DFT results

PBE0 gives trigonal ZnAl2SnO6 in P-3m1 (+2.4% biaxial strain in (0001), no Poisson relaxation) a computed band-gap energy of 1.1 eV. r²SCAN predicts that Mg3Zn4Te7 in R3m has a ΔEf of -0.8 eV atom⁻¹.